Calculated properties

1. hexagonal Ga₂CuLiO₄ (#187): WC ΔHf -1.63 eV atom⁻¹
2. SrCaGaSbO6 (I-4): r²SCAN+D3(BJ) maximum zone-centre phonon frequency ω_max of the modelled cell 794.6 cm⁻¹
3. tetragonal ordered Sr₀.₅Ca₀.₅O (#123): DSH calculated Eg (direct) 6.490 eV
4. monoclinic PdCsCl₃ (#12): DFT-LDA (remark: without LO-TO splitting) maximum zone-center phonon frequency (no LO-TO splitting) 370 cm⁻¹
5. rhombohedral ordered Si₀.₅Ge₀.₂₅Sn₀.₂₅ (#160), +1.6% biaxial strain in the (0001) plane: DFT (r2SCAN) atomic volume 24.7 Å³ per atom
6. BaNiSn3 (I4mm), +2% biaxial strain in the (001) plane: vdW-DF-cx atomic volume 25.6 Å³ per atom
7. monoclinic LiNaH₄O₂BrI (#6), at 2 GPa: hybrid DFT (HSE06) atomic volume 14.7 Å³ per atom
8. rhombohedral HfSn₂SiO₆ (#146), -1% biaxial strain in the (0001) plane: rVV10 calculated bandgap 2.00 eV